According to r²SCAN, a regular As-As bond with added 2 H near the interface of Al2O3 on As-terminated GaAs(001) (1.0 Å into the GaAs from interface 1, the upper As-terminated (001) face of GaAs against Al2O3) (remark: one site in one model; one charge is only metastable; the same calculation in HSE06 missed its lab check) has an E(+1/0) − EV, with EV of GaAs of -0.59 eV.